Computed values

Q: What does rev-vdW-DF2 give for LaV2Al20 [Fd-3m]?
A: The E_f is -0.2 eV per atom.

Q: What does LAK give for Ta5Ge3 [I4/mcm]?
A: The E_f is -0.4 eV per atom.